[PBEsol] NbWHfN3 in Imm2, orthorhombic, 16 GPa: average volume per atom = 10.2 Å3/atom